Calculations on CrMo2W2N5 (P-6m2) (18% unlike-species pairs, P3m1 ordering) with RPA@r2SCAN yield a relative energy vs. the P3m1 ordering with 9% heteroatomic pairs of 18.52 meV per atom.